When MnRuAl₃ [P3m1] is calculated with r2SCAN meta-GGA, the shear modulus of elasticity is 71 GPa and the modulus of elasticity is 177 GPa.

We ran r2SCAN+rVV10 on the (011) surface of Li2Zn2InGa5As8 [Pmm2] and found that its surface energy is 0.85 J m-2.

When SbB₃O₆ [P2₁3] is calculated with HSE06 hybrid DFT, the calculated Eg is 6.37 eV.

We ran r2SCAN+rVV10 on the Ta₅AlSb₂(1 0 1) surface [I4/mcm] and found that its surface energy is 1.95 J m-2.

When Ge₅Te₆ [Cc] is calculated with r2SCAN meta-GGA, the magnetic moment per atom is 0.00 μB/atom.

When the CoIrSe₃(1 0 2) surface [P2₁/c] (spin polarisation off) is calculated with r2SCAN+rVV10, the E_vac − EF is 5.09 eV.

When Na₄CdP₂ [Cc] (carriers: electrons) is calculated with HSE06 hybrid DFT, the minimum direct CB1–CB2 splitting near the CBM (HSE06, up to 5 eV) is 0.87 eV.

When HfGeTe₄ [Cm] (temperature: 300) is calculated with r2SCAN+rVV10, the τ_4ph⁻¹/τ_tot⁻¹ for heat-carrying modes (r2SCAN-BTE, T = 300 K) is 5.3 % and the phonon MFP at 50% of cumulative κL at room temperature from the Boltzmann transport equation with r2SCAN is 40.8 nm.